Task: estimate the r2SCAN+rVV10 result for one H2O molecule in porous organosilica glass (SiCOH) with Me/Si = 2/3 (simulation cell: Si27C18O45H54) (guest stationary in the most stable position of one cell, its centre 2.43 Å from the nearest atom of the empty glass, nearest guest–host pair H–O at 1.93 Å) (remark: the glass is a bond-switching model).
Answer: total Bader charge of the molecule -0.03 e, maximum bond length in the molecule 0.972 Å, max. atomic displ. (host atoms) 0.15 Å and distortion energy of the glass matrix 0.03 eV